First-principles data

According to HSE06-D3(BJ) on r2SCAN+rVV10 geometries, the ZrSSe/ZrSe$_{2}$ heterobilayer (ZrSSe on top, ordered Se-Zr-S from the bottom) under interlayer sliding from AbC AbC to AbC BcA stacking (stacking notation starts at the bottom, capitals mark anions, common in-plane lattice imposed on the layers) (remark: not checked against measurements) has a change in the electrostatic potential discontinuity, top-side minus bottom-side vacuum of -0.1 mV and an out-of-plane 2D switchable polarisation (magnitude of ΔP$_{z}$/2) of 0.001 pC/m.